Simulation summary

reaction MoH2Cp2(g) → Mo(s) + 5 C2H2(g) + H2(g) / ωB97M-V with measured sublimation enthalpies (remark: this method missed its lab check) / ΔH(298 K) of reaction: 9.13 eV
reaction 3 Mo(PF3)6(g) + 1/3 Si3H8(g) → Mo3Si(s) + 18 PF3(g) + 4/3 H2(g) / ωB97M-V with measured sublimation enthalpies and rev-vdW-DF2's formation energy of the solid (remark: this method missed its lab check) / ΔH(298 K) of reaction: 5.17 eV
reaction Ru(chd)(CO)3(g) + 3/2 O2(g) → Ru(s) + C6H6(g) + 3 CO2(g) + H2(g), chd: 1,3-cyclohexadiene / CCSD(T) with measured sublimation enthalpies / ΔH(298 K) of reaction: -7.14 eV
reaction Ir(C2H4)2Cp(g) + 9 HCOOH(g) → Ir(s) + 18 CO(g) + 31/2 H2(g) / ωB97M-V with measured sublimation enthalpies (remark: this method missed its lab check) / ΔH(298 K) of reaction: 13.22 eV